Computed values

1. substitutional zinc (Zn_Hf) near the interface in an amorphous HfO$_2$-on-InGa$_3$Zn$_2$O$_8$ stack, both layers amorphous, d = 0.9 Å from interface 2 into a-HfO$_2$, local coordination 6 × O: HSE06 (remark: one site in one model; involves a charge at which the stack's own anions bond to each other; this method missed its lab check) spacing of the (q/q−1) and (q+1/q) charge transition levels, U_eff = ε(q/q−1) − ε(q+1/q), at q = -1 -0.73 eV
2. interstitial H near the interface of Al2O3 on cation-terminated In0.5Ga0.5As(001), 0.4 Å into the amorphous Al2O3 from interface 1, the upper cation-terminated (001) face of In0.5Ga0.5As against Al2O3, bonded to 1 O at charge +1, bonded to 1 In at charge -1: TASK (remark: one site in one model; includes a wider rearrangement of the stack; the H stays a proton, with its electrons on the stack's own atoms; not converged with the cell's size; a charge may be bound only by the small cell; the same calculation in HSE06 missed its lab check) spacing of the (q/q−1) and (q+1/q) charge transition levels, U_eff = ε(q/q−1) − ε(q+1/q), at q = 0 -1.15 eV
3. a Si vacancy near the interface of Al2O3 on 4H-SiC(0001), 5.9 Å into the 4H-SiC from interface 1, the Si face, (0001), of 4H-SiC against Al2O3, at a site bonded to 4 C: HISS (remark: one site in one model; the same calculation in HSE06 missed its lab check) spacing of the (q/q−1) and (q+1/q) charge transition levels, U_eff = ε(q/q−1) − ε(q+1/q), at q = -2 0.30 eV, spacing of the (q/q−1) and (q+1/q) charge transition levels, U_eff = ε(q/q−1) − ε(q+1/q), at q = -3 0.51 eV
4. N on O's site near the interface of amorphous Al2O3 on amorphous InGaZn4O7, 1.0 Å into the amorphous InGaZn4O7 from interface 1, at a site bonded to 1 Al + 2 Ga + 1 Zn: TASK (remark: one site in one model; includes a wider rearrangement of the stack; the same calculation in HSE06 missed its lab check) spacing of the (q/q−1) and (q+1/q) charge transition levels, U_eff = ε(q/q−1) − ε(q+1/q), at q = +2 0.37 eV, spacing of the (q/q−1) and (q+1/q) charge transition levels, U_eff = ε(q/q−1) − ε(q+1/q), at q = +1 -1.16 eV, spacing of the (q/q−1) and (q+1/q) charge transition levels, U_eff = ε(q/q−1) − ε(q+1/q), at q = 0 0.73 eV